Compound	Space group	System	Theory	Result
orthorhombic NbTaN2(100) surface	Imm2	slab thickness = 7.2 Å	DFT-PBEsol	mean distance to the nearest neighbour 2.094 Å; distance between the film's outermost nuclei 5.750 Å; shortest distance between two atoms 1.969 Å
Si3H	-	sheet	DFT-PBEsol	electron affinity 3.79 eV
HfWN2	P-6m2	neutral W vacancy, 36-atom cell, from the pure elements	DFT-PBE	defect formation energy -0.78 eV
rhombohedral Al5P3As2	R3m	Ti incorporated on the Al sublattice (site 1 of 5), 1 of 15 replaced	DFT-PBE	net spin moment of the cell 1 μB; largest spin moment on one atom 1.002 μB